LDA gives PtGaGe [F-43m] a density of states N(E) averaged over approximately EF ± 0.2 eV of 0.325 states/eV per atom, an average Fermi velocity of 9.318 10⁵ m/s, a Voigt–Reuss–Hill shear modulus of 26.19 GPa, a Hill-averaged Young's modulus of 74.03 GPa, an elastic stiffness constant C11 of 169.7 GPa and an elastic stiffness constant C12 of 128.5 GPa.
r2SCAN predicts that ZnPb2Sn2Te5 [Imm2] has a density of states N(E) averaged over approximately EF ± 0.2 eV of 0.095 states/eV per atom.
HSE06 predicts that Ta2Co [I4/mcm] (-1% (001) biaxial strain) has a density of states N(E) averaged over approximately EF ± 0.2 eV of 0.646 states/eV per atom, an energy relative to the unstrained structure of 4.690 meV/atom and an average in-plane stress (tensile positive) of -4.997 GPa.
r2SCAN+rVV10 gives Ta2Si (ditantalum silicide) [I4/mcm] (+3% (001) biaxial strain) a density of states N(E) averaged over approximately EF ± 0.2 eV of 0.478 states/eV per atom.